Relaxed structures from a DFT study of the etch step *Zr + *OH + HF(g) → *Zr-F + H2O(g) (HF turning OH into H2O) on hydroxylated monoclinic ZrO2(-111), with 2.3 terminal OH, 2.3 bridging OH and 2.3 H2O per nm²

They can include metastable forms, forms that only their symmetry keeps from distorting, and reference structures, such as a clean host or a free molecule. Many lattices were held, and may come from another functional. Learned potentials proposed many of the starting structures, and made any amorphous part.

A slab (1 F, 23 H, 83 O and 36 Zr atoms), relaxed in r2SCAN+rVV10 with the first 54 atoms held:
143
Lattice="11.9703 0 0 -4.9808 11.1149 0 0 0 25" pbc="T T F"
H 5.86 0.413 6.001
H 0.212 4.119 6
H 6.529 7.819 6
H 2.756 1.686 6.136
H 9.077 5.382 6.142
H 3.428 9.094 6.138
O 3.111 2.58 6.241
H 2.304 3.185 6.204
O -2.541 6.278 6.242
H 8.622 6.88 6.203
O 3.781 9.988 6.242
H 2.974 10.592 6.203
O 6.649 0.411 6.551
O 0.999 4.117 6.552
O 7.317 7.815 6.551
H 7.423 2.475 6.791
H 1.771 6.178 6.792
H -3.879 9.885 6.791
O 7.936 3.178 7.227
O 2.284 6.882 7.227
O -3.366 10.587 7.227
O 10.723 0.509 7.805
O 5.073 4.215 7.805
O -0.578 7.92 7.805
O 4.259 0.51 7.94
O -1.391 4.214 7.941
O 4.928 7.92 7.941
Zr 9.599 2.321 8.351
Zr 3.822 2.596 8.441
Zr 3.948 6.026 8.35
Zr -1.828 6.301 8.441
Zr -1.702 9.731 8.35
Zr 4.492 10.006 8.441
O 8.315 0.715 8.514
O 2.665 4.42 8.515
O -2.986 8.125 8.513
Zr 6.312 0.16 8.611
O 1.773 2 8.566
Zr 0.662 3.865 8.612
O 8.094 5.705 8.568
Zr 6.982 7.569 8.611
O 2.442 9.41 8.565
Zr 0.514 0.441 8.912
Zr 6.833 4.146 8.912
Zr 1.183 7.851 8.912
O 5.869 2.146 9.228
O 0.219 5.851 9.228
O 6.539 9.556 9.228
O -0.573 2.288 9.497
O 5.747 5.994 9.497
O 0.096 9.698 9.497
O 8.567 3.174 9.825
O 2.917 6.88 9.825
O -2.733 10.584 9.825
O 3.776 2.908 10.496
O -1.871 6.611 10.495
O 4.446 10.318 10.492
O 6.677 0.204 10.876
O 1.029 3.91 10.881
O 7.347 7.609 10.879
O 0.223 0.338 11.049
O 6.542 4.042 11.05
O 0.891 7.743 11.052
Zr 5.519 2.046 11.401
Zr -0.131 5.748 11.401
Zr 6.187 9.455 11.401
O 4.246 0.458 11.634
O -1.403 4.16 11.629
O 4.915 7.868 11.639
Zr -0.254 2.351 11.66
Zr 6.064 6.056 11.665
Zr 0.415 9.758 11.66
Zr 8.59 3.561 11.848
Zr 2.936 7.266 11.847
Zr -2.71 10.968 11.843
O 9.745 1.74 11.862
O 4.087 5.445 11.855
O -1.555 9.14 11.865
Zr 8.47 0.154 12.078
Zr 2.823 3.858 12.087
Zr -2.831 7.555 12.081
O 1.787 1.864 12.444
O 8.108 5.568 12.447
O 2.462 9.277 12.44
O 7.313 2.003 12.613
O 1.661 5.705 12.629
O -3.988 9.407 12.608
O 4.556 2.986 12.992
O -1.099 6.651 13.001
O 5.228 10.398 12.985
O -0.223 2.766 13.693
O 6.089 6.442 13.691
O 0.444 10.166 13.679
O 8.931 3.627 14.005
O 3.278 7.337 14.003
O -2.378 11.033 13.994
O 8.122 0.055 14.243
O -3.176 7.464 14.243
O 2.457 3.758 14.263
Zr 1.514 1.755 14.578
Zr 7.83 5.47 14.591
Zr 2.178 9.179 14.58
O 0.894 7.624 14.804
O 0.243 0.195 14.87
Zr 7.682 2.04 14.873
O 6.575 3.903 14.913
Zr 2.049 5.765 14.867
Zr -3.625 9.446 14.86
O 5.678 1.479 14.99
Zr 4.522 3.313 15.04
Zr -1.122 7.025 15.037
O 6.343 8.89 14.982
Zr 5.188 10.72 15.032
O 0.068 5.185 15.124
Zr -1.262 3.593 15.176
Zr 5.057 7.295 15.18
Zr -0.597 11.009 15.159
O 9.731 1.696 15.541
O 4.104 5.367 15.489
O -1.573 9.104 15.533
O 3.256 1.688 15.699
O -2.376 5.405 15.695
O 3.937 9.111 15.694
O 0.37 2.626 16.299
O 6.734 6.437 16.278
O 1.054 10.108 16.279
H 7.248 7.136 16.72
H 1.575 10.788 16.741
O 7.354 1.812 16.937
H 0.909 3.198 16.859
F 1.919 6.064 16.873
O -3.949 9.238 16.929
O 5.208 3.294 17.241
O -0.375 7.235 17.221
H -0.124 8.172 17.246
O 5.925 10.794 17.22
H 11.272 0.576 17.272
H 6.044 2.727 17.279
H 0.491 6.748 17.253
H 6.727 10.183 17.271
H 5.495 4.201 17.422
H 8.144 1.806 17.487
H -3.159 9.234 17.479
